First-principles data

the gas-phase dissociation MoF5(NHMe)⁺ → MoF5⁺ + NHMe was studied in ωB97M-V//ωB97X-D3(BJ) (remark: not checked against measurements; the ion is at best metastable), where its 0 K dissociation energy equals 2.50 eV.
Within ωB97M-V//ωB97X-D3(BJ), the gas-phase dissociation FeCpH(CO)2⁻ → FeCp(CO)2 + H⁻ (remark: not checked against measurements; the double hybrid and the other functionals disagree) is found to have a 0 K dissociation energy of 1.97 eV.
the BBr(SH) + Br⁺ dissociation channel of isolated BBr<sub>2</sub>(SH)⁺ was studied in ωB97M-V//ωB97X-D3(BJ) (remark: not checked against measurements), where its 0 K dissociation energy equals 5.88 eV.
Within ωB97M-V//ωB97X-D3(BJ), the gas-phase dissociation HfPhCl3⁻ → HfPhCl2 + Cl⁻ (remark: not checked against measurements) is found to have a 0 K dissociation energy of 2.79 eV.
Within ωB97M-V//ωB97X-D3(BJ), the gas-phase dissociation Sn(tBu)(NMe2)2⁺ → Sn(NMe2)2⁺ + tBu (remark: not checked against measurements) is found to have a 0 K dissociation energy of 1.75 eV.
the gas-phase dissociation BMe2(NEt2)⁺ → BMe2⁺ + NEt2 was studied in ωB97M-V//ωB97X-D3(BJ) (remark: not checked against measurements), where its 0 K dissociation energy equals 2.95 eV.
Within ωB97M-V//ωB97X-D3(BJ), the gas-phase dissociation TeMe(SMe)⁺ → Te(SMe) + CH3⁺ (remark: not checked against measurements) is found to have a 0 K dissociation energy of 4.21 eV.
Within ωB97M-V//ωB97X-D3(BJ), the gas-phase dissociation SeH(SiMe3)⁺ → SeH⁺ + SiMe3 (remark: not checked against measurements) is found to have a 0 K dissociation energy of 4.85 eV.